{"compound": "monoclinic hafnium dioxide", "system": "Fe incorporated on the Hf sublattice, total magnetization (μB): 4 for q = 0, 5 for q = -1", "method": "HSE06", "remark": "the spin is unsure; such energies were too low in their lab check", "vertical emission energy if radiative (electron capture at charge 0) [eV]": 3.79}